First-principles data

Calculations on Mg₂Pt₉Pd (P4/mmm, #123) with DFT (r2SCAN) yield a D_calc of 17.46 g/cm^3, a mean nearest-neighbor separation of 2.770 Å, a lattice parameter a of 3.922 Å, a length of lattice vector c of 11.81 Å and a Pd-site bond length averaged over the 12 nearest neighbours of 2.787 Å. Calculations on Zr₂CoSb (P2₁/m, #11) with HISS yield an average DOS within approximately ±0.2 eV of the Fermi level of 0.416 states/eV per atom. With DFT (r2SCAN), we obtain for CsRbLaRuO₆ (F4̄3m, #216) an average DOS within approximately ±0.2 eV of the Fermi level of 0.587 states/eV per atom. With SevenNet-0 (machine-learned potential), we obtain for MnNi₆Ga (P4/mmm, #123) a lowest Γ-point phonon frequency excluding acoustic modes (imaginary reported as negative) of 118.5 1/cm.